compound & symmetry & case & method & remark & result \\
\hline
tetragonal CoSi$_{2}$ & I4/mcm, No. 140 & - & PBEsol+DMFT & - & computed band gap 0.0 eV \\
InGa6P7 & R3m & - & r²SCAN & doubtful & electron effective mass 0.21 m_e \\
tetragonal TiCrIr6 & P4/mmm & - & GGA-PBEsol & - & bulk modulus B 339 GPa \\
tetragonal AgCd$_{2}$InS$_{4}$ & I$\bar{4}$2m, No. 121 & P = 3 GPa & LDA & without LO-TO splitting & maximum zone-center phonon frequency (no LO-TO splitting) 336 cm⁻¹ \\
SnTaNbSO5 & Cm & - & HSE06 & - & computed band gap 2.9 eV \\
Mg3HgTe4 & P-43m & at 2 GPa & r²SCAN & - & computed lowest direct band-gap energy E$_{dir}$ 1.648 eV \\
γ-InSe & - & - & rVV10 & - & V/N 31 Å³ per atom \\
tetragonal Nb$_{3}$Au & P4/mmm, No. 123 & - & GGA-PBEsol & - & mean density of states in a window of roughly ±0.2 eV centred on E$_{F}$ 0.952 states/eV per atom; mean Fermi speed 3.630 10⁵ m/s; ħω_p (directional average) 5.185 eV; unscreened plasma energy in the basal plane 5.027 eV; bare c-axis plasma frequency ω$_{p}$,c 5.488 eV; direction-averaged ρλ 8.776 10⁻¹⁶ Ω m² \\
triclinic ordered YAl$_{0.5}$In$_{0.5}$Cl$_{4}$ & P$\bar{1}$, No. 2 & - & optB86b-vdW & - & computed band gap 2.3 eV \\
trigonal Zr$_{2}$RuN$_{3}$ & P$\bar{3}$m1, No. 164 & in the Zr$_{2}$NbN$_{3}$ lattice & LDA & - & mean density of states in a window of roughly ±0.2 eV centred on E$_{F}$ 0.368 states/eV per atom \\
triclinic ordered ZnGe$_{0.5}$Si$_{0.5}$Sb$_{0.5}$As$_{1.5}$ & P1, No. 1 & - & r²SCAN & - & V/N 23 Å³ per atom \\
monoclinic Pt$_{2}$AgAu & P2/m, No. 10 & +2% (001) biaxial strain, out-of-plane dimension fixed & r²SCAN & - & computed band gap 0.0 eV \\
orthorhombic PbZn$_{3}$Se$_{2}$Te$_{2}$ & Amm2, No. 38 & in the PbCd$_{3}$Se$_{2}$Te$_{2}$ lattice & DD-RSH-CAM & - & computed band gap 1.6 eV \\
Ag3Cu & P4/mmm & - & GGA-PBEsol & - & E$_{f}$ 0.1 eV atom⁻¹ \\
trigonal RbK2Cl3 & P-3m1 & - & HSE06 & - & computed lowest direct band-gap energy E$_{dir}$ 6.324 eV \\
rhombohedral In$_{2}$SnSb & R3m, No. 160 & - & MACE-MPA-0 (machine-learned potential) & - & bulk modulus B 32 GPa \\
cubic W$_{6}$MoSn & Pm$\bar{3}$, No. 200 & in the Nb$_{6}$MoSn lattice & GGA-PBEsol & doubtful & mean density of states in a window of roughly ±0.2 eV centred on E$_{F}$ 0.641 states/eV per atom \\
tetragonal Si$_{5}$CGe$_{4}$ & I$\bar{4}$m2, No. 119 & P = 6 GPa & LDA+SOC & - & computed band gap 0.0 eV \\
tetragonal ordered Ga$_{0.2}$Al$_{0.8}$P$_{0.4}$As$_{0.6}$ & I$\bar{4}$m2, No. 119 & ε_[110] = -0.75%, uniaxial & r²SCAN & - & lowest zone-center optical phonon frequency (negative if imaginary) 78.09 cm⁻¹; one-third of the trace of the high-frequency dielectric tensor 8.271; long-wavelength refractive index n$_{∞}$ averaged over polarisation directions 2.876 \\
tetragonal AuGaSnS$_{4}$ & I$\bar{4}$, No. 82 & - & r²SCAN+SOC & - & computed lowest direct band-gap energy E$_{dir}$ 1.154 eV \\
tetragonal MgVRu$_{2}$ & P4/mmm, No. 123 & - & GGA-PBEsol & - & Θ$_{D}$ (elastic) 440.9 K \\
CrIn4 & Im-3m & - & LDA & - & V/N 23 Å³ per atom \\
rhombohedral ordered Mg$_{0.2}$Zn$_{0.8}$Se$_{0.4}$Te$_{0.6}$ & R3m, No. 160 & ε_[1$\bar{1}$00] = -1%, uniaxial & r²SCAN & - & computed lowest direct band-gap energy E$_{dir}$ 1.111 eV \\
BaZrAs2O8 & P-3m1 & - & GGA-PBEsol & - & Θ$_{D}$ (elastic) 368.3 K \\
trigonal NbMo$_{2}$Se$_{2}$Te$_{4}$ & P3m1, No. 156 & - & HSE06 & - & mean density of states in a window of roughly ±0.2 eV centred on E$_{F}$ 0.396 states/eV per atom \\
tetragonal ordered Ge$_{0.5}$Si$_{0.5}$C & P$\bar{4}$m2, No. 115 & P = 2 GPa & GGA-PBEsol & - & long-wavelength refractive index n$_{∞}$ averaged over polarisation directions 2.745 \\
tetragonal Ca$_{3}$SnS$_{4}$ & P4/mmm, No. 123 & P = 6 GPa & GGA-PBEsol & - & V/N 21 Å³ per atom \\
rhombohedral LaYLuAlO$_{6}$ & R3, No. 146 & - & r²SCAN & doubtful & directional harmonic mean hole mass ⟨1/m$_{h}$*⟩⁻¹ 1.716 m_e \\
MgZnO2 & I41/amd & -2.25% biaxial strain in the (001) plane & WC & - & strain energy E$_{s}$ 10.30 meV atom⁻¹; mean in-plane stress (negative in compression) -7.737 GPa \\
rhombohedral Sc$_{2}$PbTiO$_{6}$ & R3, No. 146 & - & r²SCAN & - & static dielectric constant ε$_{0}$ 30 \\
rhombohedral MgIn$_{2}$GeO$_{6}$ & R$\bar{3}$, No. 148 & - & GGA-PBEsol & - & electron effective mass 0.23 m_e \\
cubic LiMoOsAl & F$\bar{4}$3m, No. 216 & +2.4% (001) biaxial strain, out-of-plane dimension fixed & PET-OMat-S (machine-learned potential) & without LO-TO splitting & maximum zone-center phonon frequency (no LO-TO splitting) 438 cm⁻¹ \\